Q: What does WC give for a neutral Li vacancy in Li2CdPd [Fm-3m] (32-atom cell)?
A: The average DOS within approximately ±0.4 eV of the Fermi level is 0.312 states/eV per atom.

Q: What does PBE give for the Ag_Pt defect (site 2 of 4) in TiPtSi2 [Pm, monoclinic] (site fraction 1/8)?
A: The average DOS within approximately ±0.4 eV of the Fermi level is 0.577 states/eV per atom.

Task: estimate the LDA result for WHf2ReSe8 [Pmm2, orthorhombic].
Answer: average DOS within approximately ±0.4 eV of the Fermi level 0.436 states/eV per atom

Task: estimate the PBEsol result for ordered Zr0.5Ti0.5Si [P2_1/m, monoclinic].
Answer: average DOS within approximately ±0.4 eV of the Fermi level 0.371 states/eV per atom, Voigt–Reuss–Hill shear modulus 98.95 GPa, VRH Young's modulus 243.9 GPa and Poisson's ratio from the Hill-averaged bulk and shear moduli 0.233

Task: estimate the LAK result for the Ru_Co defect in B2 CoFe (doped with 25% ruthenium).
Answer: average DOS within approximately ±0.4 eV of the Fermi level 0.240 states/eV per atom, spin polarisation near the Fermi level 6.16 %, total spin moment ms of the cell 18.7 μB and maximum site-projected spin moment 3.154 μB

Q: What does LDA give for the Sb_Se defect (next to 2 Ga and 4 In) in ordered In0.5Ga0.5Se [P4/mmm, tetragonal] (site fraction 1/16)?
A: The average DOS within approximately ±0.4 eV of the Fermi level is 0.368 states/eV per atom.

Task: estimate the PBEsol result for Ti3CoPd2Ge3 [Amm2, orthorhombic].
Answer: average DOS within approximately ±0.4 eV of the Fermi level 0.748 states/eV per atom and alloy formation enthalpy from the P31m parent compounds TiPdGe and TiCoGe 9.509 meV/atom

Q: What does r²SCAN give for NbRuCuAl [Pmmm, orthorhombic]?
A: The average DOS within approximately ±0.4 eV of the Fermi level is 0.486 states/eV per atom.

Q: What does r2SCAN+D3(BJ)-ATM give for the V_S^{0} defect (next to 3 Mo) in MoNbS2Se2 [P3m1, trigonal] (supercell size: 24 atoms)?
A: The average DOS within approximately ±0.4 eV of the Fermi level is 0.423 states/eV per atom.

Q: What does PBE give for the H_i^{0} defect in theta-tantalum(III) nitride [P-6m2, hexagonal] (supercell size: 36 atoms)?
A: The average DOS within approximately ±0.4 eV of the Fermi level is 0.069 states/eV per atom.

Q: What does PBEsol give for the C_N defect (next to 4 Hf and 2 Zr) in ordered Hf0.75Zr0.25N [Pm-3m, cubic] (site fraction 1/16)?
A: The average DOS within approximately ±0.4 eV of the Fermi level is 0.291 states/eV per atom.

Q: What does LDA give for Pt4SSe3Te4 [P3m1, trigonal]?
A: The average DOS within approximately ±0.4 eV of the Fermi level is 0.345 states/eV per atom.

Task: estimate the PBEsol result for the Cl_Te defect in NaCl-type lanthanum monotelluride (site fraction 1/16).
Answer: average DOS within approximately ±0.4 eV of the Fermi level 0.679 states/eV per atom

Task: estimate the optB86b-vdW result for the Ag_Zn defect in LiZn3 [P6_3/mmc, hexagonal] (doped with 5.56% silver) (remark: doubtful: the k-mesh, or the interpolation on it, may be too coarse).
Answer: average DOS within approximately ±0.4 eV of the Fermi level 0.235 states/eV per atom

Task: estimate the rev-vdW-DF2 result for ScNbC2 [R-3m] (under -0.5% of biaxial strain in the (0001) plane ({111} on the underlying cubic axes)).
Answer: average DOS within approximately ±0.4 eV of the Fermi level 0.176 states/eV per atom

Q: What does LDA give for titanium diarsenide [Pnnm, orthorhombic]?
A: The average DOS within approximately ±0.4 eV of the Fermi level is 0.291 states/eV per atom.